First-principles data

Compound  Space group  System  Theory  Remark  Highest optical phonon frequency at Γ [1/cm]
Zn$_4$NiLu  F-43m, cubic  -  PET-OMat-S (machine-learned potential)  without LO-TO splitting  300
PdErAs$_2$  P4/nmm, tetragonal  -  PET-OMat-S (machine-learned potential)  not the ground state; without LO-TO splitting  185
BaPb4S5  Immm  -  PET-MAD-S 1.6 (machine-learned potential)  without LO-TO splitting  236
UPO  P4/nmm, tetragonal  -  r²SCAN  doubtful; without LO-TO splitting  383
Ni$_4$ZrHf  P-3m1, trigonal  -  GGA-PBEsol  without LO-TO splitting  342
C$_3$H$_{12}$GaN  R3m, rhombohedral  at 8 GPa  HSE06+D3  without LO-TO splitting  3184
CdGaCuPt  F-43m, cubic  -  MACE-MPA-0 (machine-learned potential)  without LO-TO splitting  157
SnLa$_2$SrO$_6$  R3, rhombohedral  -  MACE-MPA-0 (machine-learned potential)  without LO-TO splitting  544
Cu$_3$Ag$_2$Co$_2$  R3m, rhombohedral  -  EAM (force field)  without LO-TO splitting  275
Cr6WSi  Pm-3  -  GGA-PBEsol  without LO-TO splitting  375
CH$_6$BF$_4$N$_3$  R3m, rhombohedral  at 1 GPa  r2SCAN+D3(BJ)  without LO-TO splitting  3640
AlCu11  C2/m  -  PET-OMat-S (machine-learned potential)  without LO-TO splitting  292